Computed values

* monoclinic ordered Mg0.5Cd0.5Te0.5S0.5 (space group Pm, #6): hybrid DFT (HSE06) calculated minimum vertical band gap 1.901 eV
* orthorhombic intermetallic MnAu5 (space group Cmmm, #65), on the lattice of MnPd5: DFT (PBEsol) electronic DOS in a window of about ±0.2 eV centered on the Fermi energy 0.403 states/eV per atom, spin polarisation near the Fermi level -27.58 %, maximum site-projected spin moment 3.821 μ_B